Calculated properties

[r²SCAN ΔSCF] baddeleyite (ZrO₂), complex formed by Zr-site Al and Zr-site Ga (AlZr–GaZr), charge 0, atom: O with 1 O at 1.50 Å and 1 Al at 1.86 Å, 1.9 Å from the defect (remark: such values missed their lab check): O 1s binding energy shift with respect to the corresponding site in the pristine bulk = 2.08 eV, O 1s core-level shift with respect to the site-averaged pristine bulk value = 1.86 eV, O 1s initial-state CLS vs. the equivalent site in defect-free bulk = 1.73 eV, screening contribution to the O 1s binding-energy shift with respect to the corresponding site in the pristine crystal = 0.35 eV
[PBEsol ΔSCF on HSE06 geometries] Si(001)/SiO₂/ZrO₂ stack, O atom (bonded to 3 Zr at 1.94 to 2.27 Å; 2.5 Å from the defect's centre; 3.4 Å into the amorphous ZrO2 from the SiO2/ZrO2 interface nearest the channel's lower face) at interstitial O (charge -2; 3.2 Å into the amorphous ZrO2 from the SiO2/ZrO2 interface nearest the channel's lower face) in a stack (remark: atoms' shifts narrowly missed their lab check; one small model of the interface; includes a wider rearrangement of the stack; includes this model's interface dipole): O 1s core-level shift (CLS) referenced to the mean binding energy within the a-SiO₂ on the channel's upper side in the absence of the defect = -1.61 eV, initial-state part of the O 1s shift relative to the mean line inside the amorphous SiO₂ on the channel's upper face without the defect = -0.17 eV, O 1s shift, final-state (screening) part, relative to the mean line inside the defect-free amorphous SiO₂ on the upper face of the channel = -1.44 eV
[HSE06 ΔSCF on r²SCAN geometries] HfZrO₄ (Pc, #7), complex formed by Hf-site Ta and a Zr-site vacancy (TaHf–VZr), polar orthorhombic phase, Hf and Zr in alternate (001) planes, charge -3, atom: O with 1 Hf at 1.97 Å and 1 Zr at 1.97 Å, 2.2 Å from the defect (remark: such values missed their lab check): O 1s binding energy shift with respect to the corresponding site in the pristine bulk = -1.34 eV, O 1s core-level shift with respect to the site-averaged pristine bulk value = -1.57 eV
[r²SCAN ΔSCF] amorphous Al₂O₃ film with Mo(110) top and bottom electrodes and 6.2 × 10¹⁴ cm⁻² of extra oxygen, O atom (bonded to 1 B at 1.37 Å and 1 Al at 1.77 Å with an angle of 119°; bonded to the added B; 2.5 Å into the amorphous Al2O3 from the electrode's outer plane) at interstitial B (1.2 Å outside the electrode's outer plane) in a stack (remark: atoms' shifts narrowly missed their lab check; one small model of the interface; the stack has a lower, rebuilt form; includes a wider rearrangement of the stack; atoms move off their sites): XPS binding-energy shift of O 1s from the same atom's defect-free value = 0.67 eV
[r²SCAN ΔSCF] A-type La₂O₃, complex formed by La-site Hf and an O interstitial (Hf_{La}–Oᵢ), charge +1, on the O site with 6 La at 2.73 Å, atom: O with 1 O at 1.47 Å, 1 Hf at 2.24 Å and 3 La at 2.50 to 3.11 Å, part of the defect (remark: such values missed their lab check): O 1s core-level shift with respect to the site-averaged pristine bulk value = 3.00 eV, initial-state contribution to the O 1s core-level shift relative to the average over O sites in the perfect crystal = 2.59 eV, ΔEB(O 1s) due to final-state effects (vs. site-averaged O in the pristine host) = 0.41 eV
[r²SCAN ΔSCF on r²SCAN+rVV10 geometries] TiO₂(001) (anatase, hydroxylated, terminal OH at 4.7 nm⁻²), O atom (in C2H7O3Ti; bonded to C and Ti, and to Ti of the surface) of the adsorbed product of the step O-Ti(OMe)3* + H2O → O-Ti(OH)(OMe)2* + MeOH (earlier: Ti(OMe)4 monomer binds at O-H and loses OMe as MeOH), at a coverage of 0.78/nm² (remark: not checked against measurements; the real surface's full reconstruction is left out; the product may have lower forms): core-level O 1s binding-energy shift (relative to O bonded to C and Ti in gaseous Ti(OMe)4) = 0.34 eV, initial-state part of the O 1s shift (relative to O bonded to C and Ti in gaseous Ti(OMe)4) = 1.69 eV, final-state (screening) part of the O 1s shift (relative to O bonded to C and Ti in gaseous Ti(OMe)4) = -1.35 eV
[PBEsol ΔSCF on HSE06 geometries] bilayer of a-Al₂O₃ on top of a-In₃GaZn₂O₈, O atom (bonded to 1 H at 1.00 Å, 1 Zn at 1.97 Å, 1 Ga at 2.02 Å and 1 In at 2.35 Å; bonded to the added H; 1.6 Å into the amorphous In3GaZn2O8 from the interface) at an O vacancy with added H (charge +3; 0.9 Å into the amorphous In3GaZn2O8 from the interface) in a stack (remark: atoms' shifts narrowly missed their lab check; one small model of the interface; includes a wider rearrangement of the stack; atoms move off their sites; the passivant doesn't stay bonded at the defect): oxygen 1s binding energy minus its average over the interior of the amorphous In₃GaZn₂O₈ lacking the defect = 1.92 eV, initial-state term of the O 1s XPS chemical shift, measured from the mean peak position within the amorphous In₃GaZn₂O₈ layer of the model without the defect = 1.19 eV, final-state term in ΔEB(O 1s), taking the interior mean of the defect-free amorphous In₃GaZn₂O₈ as zero = 0.73 eV
[PBEsol ΔSCF on HSE06 geometries] overlayer of Al₂O₃ on (001)-oriented In₀.₅Ga₀.₅As terminated by arsenic atoms, O atom (bonded to 3 Al at 1.72 to 1.93 Å; 4.1 Å from the defect's centre; 3.3 Å into the amorphous Al2O3 from the interface) at an O vacancy (charge 0; 2.8 Å into the amorphous Al2O3 from the interface) in a stack (remark: atoms' shifts narrowly missed their lab check; one small model of the interface; the alloy is an ordered stand-in): oxygen 1s binding energy minus its average over the interior of the amorphous Al₂O₃ lacking the defect = -0.34 eV, initial-state term of the O 1s XPS chemical shift, measured from the mean peak position within the amorphous Al₂O₃ layer of the model without the defect = -0.31 eV, final-state term in ΔEB(O 1s), taking the interior mean of the defect-free amorphous Al₂O₃ as zero = -0.03 eV
[PBEsol ΔSCF on r²SCAN geometries] antiferrodistortive SrTiO₃, Ti-site Au (AuTi), charge -3, atom: O with 1 Ti at 1.86 Å, 1 Au at 1.98 Å and 2 Sr at 2.36 to 2.45 Å, 2.0 Å from the defect (remark: such values missed their lab check): O 1s binding energy shift with respect to the corresponding site in the pristine bulk = 0.21 eV, O 1s core-level shift with respect to the site-averaged pristine bulk value = 0.21 eV
[LAK ΔSCF on r²SCAN geometries] amorphous In-Ga-Zn-O (In:Ga:Zn = 1:4:1), O atom (neighbours Ga at 1.91 Å (which has 5 O), In at 2.06 Å (5 O), In at 2.15 Å (5 O); 3.54 Å from the defect) at an O vacancy (charge 0; the missing O was bonded to 1 In, 2 Ga and 1 Zn; nearest metals Ga at 1.5 Å, Zn at 1.8 Å, In at 2.3 Å, Ga at 2.8 Å and Zn at 3.1 Å) (remark: not checked against measurements; a learned potential made the glass): core-electron binding energy shift ΔCEBE of O 1s from the O mean in the defect-free film = -1.24 eV
[HSE06 ΔSCF on r²SCAN geometries] amorphous ternary oxide containing gallium and zinc in a mole ratio of 1 to 2, O atom (neighbours Ga at 1.83 Å (which has 5 O), Zn at 1.86 Å (4 O), Zn at 2.01 Å (4 O); 2.68 Å from the defect) at an O vacancy holding one H (charge -1; as H on metal; the missing O was bonded to 4 Zn; nearest metals Zn at 1.7 Å, Zn at 2.0 Å, Zn at 2.3 Å, Zn at 2.7 Å and Zn at 3.3 Å) (remark: not checked against measurements; a learned potential made the glass; it may ionize in a larger cell; metals trap two of the electrons, and in HSE06 such forms are almost never as stable as charge +1; includes a lasting rearrangement of the glass; without the cell's charged background, about 0.2 eV higher per unit of positive charge): core-electron binding energy shift ΔCEBE of O 1s from the O mean in the defect-free film = -0.22 eV
[HSE06 ΔSCF on r²SCAN geometries] amorphous In-Ga-Zn-O (In:Ga:Zn = 5:1:3), O atom (neighbours Zn at 1.92 Å (which has 3 O), In at 2.08 Å (5 O), In at 2.15 Å (5 O), In at 2.57 Å (5 O); 2.55 Å from the defect) at an O vacancy holding one H (charge -1; as H on metal; the missing O was bonded to 4 In; nearest metals In at 1.7 Å, In at 1.8 Å, In at 2.2 Å, In at 2.4 Å and Zn at 3.2 Å) (remark: not checked against measurements; a learned potential made the glass; it may ionize in a larger cell; metals trap two of the electrons, and in HSE06 such forms are almost never as stable as charge +1; without the cell's charged background, about 0.2 eV higher per unit of positive charge): core-electron binding energy shift ΔCEBE of O 1s from the O mean in the defect-free film = -0.70 eV
[LAK ΔSCF on r²SCAN geometries] amorphous ternary oxide containing indium and gallium in a mole ratio of 1 to 5, O atom (neighbours Ga at 1.88 Å (which has 5 O), Ga at 1.96 Å (5 O), In at 2.19 Å (6 O), In at 2.33 Å (6 O)), sample 4, generated by quenching, no defect introduced (remark: not checked against measurements; a learned potential made the glass): core-electron binding energy shift ΔCEBE of O 1s from the O mean in the defect-free film = 0.00 eV
[r²SCAN ΔSCF] amorphous In-Ga-Zn-O (In:Ga:Zn = 1:2:1), O atom (of a hydroxyl; neighbours Ga at 1.93 Å (which has 5 O), Ga at 1.93 Å (4 O); H at 0.970 Å; 0.97 Å from the defect) at interstitial H (charge +1; as a hydroxyl; nearest metals Ga at 2.5 Å, Ga at 2.5 Å, Zn at 2.9 Å, In at 3.0 Å and In at 4.0 Å) (remark: a learned potential made the glass; includes a lasting rearrangement of the glass; without the cell's charged background, about 0.2 eV higher per unit of positive charge): core-electron binding energy shift ΔCEBE of O 1s from the O mean in the defect-free film = 2.10 eV
[r²SCAN ΔSCF] amorphous ternary oxide containing indium and gallium in a mole ratio of 1 to 2, O atom (neighbours Ga at 1.82 Å (which has 4 O), Ga at 1.83 Å (4 O), In at 2.55 Å (5 O); 2.4 Å from the defect) at interstitial H (charge -1; as H on metal; nearest metals Ga at 1.8 Å, In at 2.0 Å, In at 2.1 Å, Ga at 3.0 Å and Ga at 3.6 Å) (remark: not checked against measurements; a learned potential made the glass; usually not the lowest form at this charge; without the cell's charged background, about 0.2 eV higher per unit of positive charge): core-electron binding energy shift ΔCEBE of O 1s from the O mean in the defect-free film = -0.47 eV
[LAK ΔSCF on r²SCAN geometries] amorphous Ta₂O₅ layer between (001)-oriented TiN electrodes with an additional 5.2 oxygen atoms per square nanometre, O atom (bonded to 2 Ta at 1.88 to 1.97 Å with an angle of 138°; 2.5 Å from the defect's centre; 4.1 Å into the amorphous Ta2O5 from the electrode's outer plane) at interstitial O (1.8 Å into the amorphous Ta2O5 from the electrode's outer plane) in a stack (remark: atoms' shifts narrowly missed their lab check; one small model of the interface; includes a wider rearrangement of the stack; the shift's zero is unsure by a few tenths of an eV): shift in the oxygen 1s core-electron binding energy from its mean between 3 and 5.5 Å from the metal in defect-free amorphous Ta₂O₅ = -0.21 eV
[r²SCAN ΔSCF on HSE06 geometries] SiO2 on Si(001), O atom (bonded to 2 Si at 1.63 Å with an angle of 128°; 1.5 Å from the defect's centre; 1.8 Å into the amorphous SiO2 from the interface) at a regular Si-Si bond with added 2 F (charge 0; 1.1 Å into the amorphous SiO2 from the interface) in a stack (remark: atoms' shifts narrowly missed their lab check; one small model of the interface; atoms move off their sites): oxygen 1s binding energy minus its average over the interior of the amorphous SiO₂ lacking the defect = -0.30 eV
[r²SCAN ΔSCF on r²SCAN+rVV10 geometries] (2×1)-reconstructed Si(100) surface with one Si–OH and one Si–H per dimer, all Si–OH on the same side of the row, O atom (in a molecule with no bond to the surface; bonded to S; accepting an H bond from O; one of 2 alike) of intact adsorbed MeSO3H, at a coverage of 0.85/nm² (remark: not checked against measurements; the surface is metastable, as it has a lower form; at best metastable, as a reacted form is lower): shift in oxygen 1s binding energy from that of oxygen bonded to sulfur in methanesulfonic acid vapor = -1.25 eV, initial-state part of the O 1s shift (relative to O bonded to S in gaseous MeSO3H) = 0.21 eV, final-state (screening) part of the O 1s shift (relative to O bonded to S in gaseous MeSO3H) = -1.46 eV
[LAK ΔSCF on r²SCAN geometries] amorphous In-Ga-Zn-O (In:Ga:Zn = 2:1:3), O atom (neighbours Ga at 1.86 Å (which has 4 O), Zn at 1.89 Å (4 O), Zn at 2.02 Å (4 O); 3.76 Å from the defect) at an O vacancy holding one H (charge -1; as H on metal; the missing O was bonded to 2 In and 1 Ga; nearest metals Ga at 2.0 Å, In at 2.4 Å, In at 2.4 Å, Zn at 3.1 Å and Ga at 3.1 Å) (remark: not checked against measurements; a learned potential made the glass; it may ionize in a larger cell; metals trap two of the electrons, and in HSE06 such forms are almost never as stable as charge +1; includes a lasting rearrangement of the glass; without the cell's charged background, about 0.2 eV higher per unit of positive charge): core-electron binding energy shift ΔCEBE of O 1s from the O mean in the defect-free film = -0.10 eV
[HSE06 ΔSCF on r²SCAN+rVV10 geometries] α-cristobalite SiO2(101) with 4.9 single silanols per nm², O atom (in C8H21HfN2O2; bonded to H and C; accepting 2 H bonds from O, donating an H bond to O) of the adsorbed product of the step O-Hf(NEtMe)3* + glycol → O-Hf(NEtMe)2(OCH2CH2OH)* + HNEtMe (earlier: Hf(NEtMe)4 binds at O-H and loses NEtMe as HNEtMe), coverage 0.61 per nm² (remark: not checked against measurements; the product may have lower forms): core-level O 1s binding-energy shift (relative to O bonded to H and C in gaseous glycol, a mean over 2 such atoms) = 0.20 eV
[PBEsol ΔSCF on r²SCAN+rVV10 geometries] bare amorphous Al2O3, O atom (bonded to C) of intact adsorbed CO, coverage 0.90 per nm² (remark: not checked against measurements; one small patch, and a learned potential made the glass; less sure, as electrons probably drifted into a level that the hole pulls down): O 1s BE shift (reference: O attached to C in CO vapor) = -1.33 eV
[RPBE ΔSCF on r²SCAN+rVV10 geometries] clean Cu(100) surface, O atom (bonded to C, and to Cu of the surface; accepting an H bond from O) of intact adsorbed hexafluoroacetylacetone (enol), at a coverage of 0.99/nm² (remark: not checked against measurements): core-level O 1s binding-energy shift (relative to O bonded to C in gaseous Hhfac, after adding the adsorbate-free surface's work function) = -3.62 eV
[r²SCAN ΔSCF] amorphous ternary oxide containing gallium and zinc in a mole ratio of 2 to 1, O atom (neighbours Ga at 1.83 Å (which has 4 O), Ga at 1.87 Å (4 O), Zn at 1.94 Å (3 O); 2.61 Å from the defect) at interstitial H (charge -1; as H on metal; nearest metals Zn at 1.6 Å, Zn at 1.7 Å, Zn at 2.8 Å, Ga at 3.0 Å and Zn at 3.1 Å) (remark: not checked against measurements; a learned potential made the glass; usually not the lowest form at this charge; without the cell's charged background, about 0.2 eV higher per unit of positive charge): core-electron binding energy shift ΔCEBE of O 1s from the O mean in the defect-free film = 0.12 eV
[r²SCAN ΔSCF] baddeleyite-type HfO₂, complex formed by Hf-site Ba and Hf-site Ta (BaHf–TaHf), charge -1, atom: O with 1 Ta at 1.93 Å, 1 Hf at 1.97 Å, 1 O at 2.32 Å and 1 Ba at 2.36 Å, 1.9 Å from the defect (remark: such values missed their lab check): O 1s binding energy shift with respect to the corresponding site in the pristine bulk = -0.22 eV, O 1s core-level shift with respect to the site-averaged pristine bulk value = -0.46 eV, O 1s initial-state CLS vs. the equivalent site in defect-free bulk = -0.15 eV, screening contribution to the O 1s binding-energy shift with respect to the corresponding site in the pristine crystal = -0.07 eV